First-principles data

compound & symmetry & system & functional & remark & ionization energy [eV] & lab value \\
\hline
Ag2PdF4 & - & (010)-oriented film, about 9 Å thick (on the ordered crystal's own axes) & HSEsol & - & 7.2 & - \\
YHOSe & P21/m & (010)-oriented surface, 11.8 Å film & HSE06 hybrid DFT & - & 5.4 & - \\
SiSn & I213 & (001)-oriented surface, 3.6 Å film, hydrogen-capped & DFT-LDA & - & 4.8 & - \\
Sr2Sn & Pnma & (001)-oriented surface, 20.0 Å film & r2SCAN meta-GGA & - & 2.6 & - \\
MgCd2SSe2 & Cmc21 & (100)-oriented surface, 6.3 Å film & GGA-PBEsol & - & 6.2 & - \\
TeSe2 & C2/m & two-dimensional (2D) nanosheet, 1 layer & MVS & - & 5.7 & - \\
TlMnCl3 & Pnma & (010) surface, 5.6 Å film & HSE06 hybrid DFT & - & 7.5 & - \\
PbSn2S2Se & Cmc21 & (110)-oriented surface, 5.7 Å film & GGA-PBEsol & - & 4.9 & - \\
InGa2Al2P5 & I-4m2 & (100)-oriented surface, 3.9 Å film & GGA-PBEsol & - & 5.5 & - \\
LaCoN3 & C2/m & (010)-oriented surface, 8.0 Å film & r2SCAN+rVV10 & - & 2.7 & - \\
SbAlTe3 & P21/m & (010)-oriented surface, 8.1 Å film & GGA-PBEsol & - & 5.3 & - \\
CaLaCuTe3 & P21/m & (110) surface, 7.7 Å film & TASK & - & 4.3 & - \\
NiVO4 & C2/c & (110)-oriented surface, 4.5 Å film & HSE06 hybrid DFT & - & 8.3 & - \\
BiInO3 & Pnma & (001)-oriented surface, 5.6 Å film & HSE06 hybrid DFT & - & 6.2 & - \\
Cd3Zn3S4Se2 & C2 & (100)-oriented surface, 12.1 Å film & HSE06 hybrid DFT & - & 6.5 & - \\
CsBr2 & I4/mmm & (110)-oriented surface, 3.4 Å film & WC & - & 5.3 & - \\
La2ReO5 & I4/m & (100)-oriented surface, 8.9 Å film & HSE06 hybrid DFT & - & 3.4 & - \\
Cs2AgCuBr6 & I4/mmm & (100)-oriented surface, 7.4 Å film & GGA-PBEsol & - & 6.2 & - \\
Pb2Cd2SnSe5 & R-3m & (11-20)-oriented surface, 4.2 Å film & HSE06 hybrid DFT & - & 5.4 & - \\
CuSe2Cl & P21/c & two-dimensional (2D) nanosheet, 3 layers & HISS+SOC & - & 6.8 & - \\
LaHI2 & - & two-dimensional (2D) nanosheet & HSE06 hybrid DFT & - & 7.1 & - \\
HgGaTeI & - & neutral antisite gallium on the tellurium sublattice in a sheet, 36-atom cell & HSE06 hybrid DFT & doubtful & 5.1 & - \\
α-cristobalite GeO2 & - & (100)-oriented surface, 12.5 Å film & r2SCAN+rVV10 & - & 8.6 & - \\
NbVO5 & P21/m & (010)-oriented surface, 7.4 Å film & PBEsol+U & - & 6.7 & - \\
CaZnP & C2/m & (001)-oriented surface, 12.5 Å film & rSCAN & - & 3.1 & - \\
InSb3S6 & P21/m & sheet, 1 layer & DFT-LDA & - & 5.7 & - \\
Na2MgSnSe4 & I-4 & (100)-oriented surface, 13.8 Å film & mTASK & - & 6.1 & - \\
TlPO3 & P21/c & (001) surface, 18.1 Å film & N12 & - & 6.4 & - \\
AgBS2 & - & (001)-oriented film, about 9 Å thick (on the ordered crystal's own axes), with Te for the outermost S & WC & - & 5.6 & - \\
ZrSSe & P2/m & two-dimensional (2D) nanosheet, 4 layers & HISS & - & 6.8 & - \\
AlN & P42/mnm & (110)-oriented surface, 9.4 Å film & HSE06 hybrid DFT & - & 6.3 & AlN (P63mc): ionisation energy 9.5 eV (air-exposed epitaxial film, unchanged after sputter and anneal, synchrotron ARUPS) \\
Ag2HgGeSe3Te & Cm & (010)-oriented surface, 12.6 Å film & DFT-LDA & - & 5.7 & - \\